Computed values

- cubic Mn2RhIn (F-43m), constrained to the Mn2CoIn lattice: hybrid DFT (HSE06) D(E) averaged from about 0.2 eV below to about 0.2 eV above E_F 0.330 states/eV per atom, degree of spin polarisation around E_F 4.93 %, largest local spin magnetic moment μ_spin 4.357 μB
- trigonal Ta4W2Ti3 (P-3m1), constrained to the Ta4W2Mo3 lattice: DFT-PBEsol D(E) averaged from about 0.2 eV below to about 0.2 eV above E_F 1.397 states/eV per atom